DFT results

formula, space group, functional, energy of formation [eV/atom], experiment
Lu5In3, P63/mcm, DFT-r2SCAN, -0.45, -
MgRhIn2, Cmcm, DFT-r2SCAN, -0.40, -
Li₂ScPd₂As₂, R3̄m, DFT-r2SCAN, -0.86, -
LuOF, Pnma, r2SCAN+rVV10, -4.16, -
Cu₂ReCl₆, R3̄, r2SCAN+rVV10, -0.80, -
CsYMgTe₂S, Cmcm, r2SCAN+rVV10, -1.64, -
AcTe, Fm3̄m, r2SCAN+rVV10, -1.76, -
TlCr5Te8, C2/m, DFT-r2SCAN, -0.45, -
KLaTcO₄, P4/nmm, r2SCAN+rVV10, -2.50, -
TiSb₂, I4/mcm, DFT-PBE, -0.39, -
TaMn₄Co₁₀Ge₅, I4/m, DFT-r2SCAN, -0.28, -
WMoOBr₇, P1, r2SCAN+rVV10, -0.87, -
BeP₂O₄F₄, I4₁22, r2SCAN+rVV10, -2.73, -
Lu2Au2In, P42/mnm, DFT-r2SCAN, -0.87, -
SrCuP, P6₃/mmc, DFT-PBEsol, -0.86, -
Co₃Se₄, C2/m, DFT-PBE, -0.26, "Co0.75Se (alloy, γ): formation enthalpy = -71.4 kJ/mol (873 K result recalculated to 298 K with estimated heat capacity, isopiestic vapour pressure)"
Li₄Fe₃MoO₈, R3m, DFT-HSE06, -1.90, -
Li₂FeH₇, Fmm2, DFT-r2SCAN, -0.09, -
AgMn₂Te₄, Fd3̄m, DFT-r2SCAN, -0.36, -
Mn₃GeO₆, R3, DFT-PBE, -1.57, -
YHgSn₂, P4/mmm, DFT-r2SCAN, -0.44, -
TiCl3, P-31c, r2SCAN+rVV10, -1.98, "TiCl3 (phase not stated): formation enthalpy = -172.3 kcal/mol (298 K, reduction equilibria)"
Eu2SiO4, P21/c, DFT-r2SCAN, -3.23, -
TiF₄, Pmmn, r2SCAN+rVV10, -3.64, "TiF4 (Pnma): formation enthalpy = -1649.3 kJ/mol, or -3.4188 eV/atom (298.15 K)"